Computed values

We ran PBE0-D3(BJ)//ωB97X-D3(BJ) on the gas-phase dissociative ionization e⁻ + SnMe(NMe2)3 → Sn(NMe2)3 + CH3⁺ + 2 e⁻ (remark: not checked against measurements) and found that its thermochemical threshold at 0 K is 12.51 eV.

We ran r2SCAN meta-GGA on a Ga atom (bonded to 4 O; 3.41 Å from the defect) at interstitial H (charge -1; as H on metal; nearest metals In at 1.9 Å, Ga at 2.0 Å, Zn at 2.6 Å, Ga at 3.1 Å and Zn at 3.4 Å) in amorphous InGaZnO4 (remark: such values missed their lab check; a learned potential made the glass; usually not the lowest form at this charge; the sign means little, as η is near 1) and found that its ⁷¹Ga quadrupolar coupling constant C_Q is -15.7 MHz and its asymmetry parameter η of the electric field gradient tensor is 0.90.